First-principles data

1. cubic Cr₄MgNiO₈ (F-43m), +2.4% isotropic strain within the (111) plane: rigid-ion Morse (force field) strain energy 12.19 meV/atom, mean in-plane stress (negative in compression) 7.506 GPa
2. orthorhombic CoMnNiPd (Pmm2), +0.75% isotropic strain within the (100) plane: MACE-MPA-0 (machine-learned potential) strain energy 1.448 meV/atom, mean in-plane stress (negative in compression) 2.391 GPa
3. Pb2SeSO6 (Pm), +2% biaxial strain in the (010) plane, other dimensions held: PBEsol strain energy 4.115 meV/atom, mean in-plane stress (negative in compression) 2.138 GPa
4. tetragonal Al₄CuNbRuTi (P-4m2), +3% uniaxial deformation along [100], cell otherwise fixed: PET-OMAD-S (machine-learned potential) strain energy 6.248 meV/atom, uniaxial tensile stress (negative in compression) 3.958 GPa
5. Bi₄GeSe₈Sn, ultrathin sheet, in-plane εxx = εyy = -1.2%: r²SCAN strain energy 2.284 meV/atom, average in-plane stress (tensile positive) -1.379 N/m
6. rhombohedral Bi₈Te₉ (R-3m), +1% isotropic strain within the (0001) plane: rVV10 strain energy 1.316 meV/atom, mean in-plane stress (negative in compression) 0.575 GPa
7. MoSe₂, ultrathin sheet, in-plane εxx = εyy = -1.5%: Stillinger-Weber (force field) strain energy 6.219 meV/atom, average in-plane stress (tensile positive) -2.167 N/m
8. orthorhombic S₂SeZn₃ (Imm2), -2% isotropic strain within the (010) plane: Stillinger-Weber (force field) strain energy 7.244 meV/atom, mean in-plane stress (negative in compression) -2.885 GPa
9. monoclinic AlNbO₄, uniaxial strain ∥ [100]: -1.2%: PBEsol strain energy 1.298 meV/atom, uniaxial tensile stress (negative in compression) -2.740 GPa
10. orthorhombic Ge₉Sn (Imm2), -1% isotropic strain within the (100) plane: MACE-MPA-0 (machine-learned potential) strain energy 2.104 meV/atom, mean in-plane stress (negative in compression) -1.397 GPa
11. rhombohedral Fe₄GeSi₃ (R3), -2% isotropic strain within the (0001) plane: MACE-MPA-0 (machine-learned potential) strain energy 11.51 meV/atom, mean in-plane stress (negative in compression) -8.607 GPa
12. monoclinic HfO₂, -3% isotropic strain within the (001) plane: PET-OMat-S (machine-learned potential) strain energy 27.36 meV/atom, mean in-plane stress (negative in compression) -12.71 GPa
13. monoclinic Cl₈HfZr (P2), +2.25% shear deformation between [100] and [010]: PBE+D3(BJ) strain energy 0.450 meV/atom, σ_shear 0.241 GPa
14. InGaSe2 (R3m), +2.4% uniaxial strain along [11-20]: PBE+D3(BJ) strain energy 2.845 meV/atom, uniaxial tensile stress (negative in compression) 1.467 GPa
15. monoclinic Ge₂InNa₅ (P2₁/m), uniaxial strain ∥ [100]: +1.6%: MACE-MPA-0 (machine-learned potential) strain energy 0.500 meV/atom, uniaxial tensile stress (negative in compression) 0.350 GPa
16. rhombohedral Mg₃O₅Zn₂ (R-3m), -1.5% isotropic strain within the (0001) plane: rigid-ion Morse (force field) strain energy 4.956 meV/atom, mean in-plane stress (negative in compression) -5.827 GPa